{"compound": "BaTl8", "space_group": "I4/mmm", "system": "(112) surface", "method": "r2SCAN+rVV10", "remark": "perhaps lowered by a distortion", "surface energy [J/m²]": 0.47}
{"compound": "Ag₅SiO₄(010) surface", "space_group": "Pnnm", "method": "r²SCAN", "surface energy [J/m²]": 0.59}